DFT results

HSEsol gives the (11-20) surface of ScY2AlO6 (space group P-6m2) (7.1 Å film) a calculated band-gap energy of 4.6 eV.

DFT (PBEsol) predicts that the (100) surface of Ge1 Si1 Sn1 (space group No. 44) (H-terminated 8.3 Å slab) has a distance between the slab's top and bottom atomic planes, not counting H of 6.341 Å and a minimum interatomic distance excluding H atoms of 2.344 Å.